DFT results

r2SCAN run on In2SbAs (P-4m2) finished: lowest optical phonon frequency at Γ (imaginary shown as negative) = 45.89 cm-1, lattice thermal conductivity at 300 K, averaged over x, y and z = 13.55 W m⁻¹ K⁻¹, lattice thermal conductivity κ_⊥ (normal to c) at 300 K = 14.06 W m⁻¹ K⁻¹, lattice thermal conductivity κ_L along c at 300 K = 12.53 W m⁻¹ K⁻¹, mean phonon thermal conductivity κ_ph at 300 K, excluding phonon-isotope scattering = 13.60 W m⁻¹ K⁻¹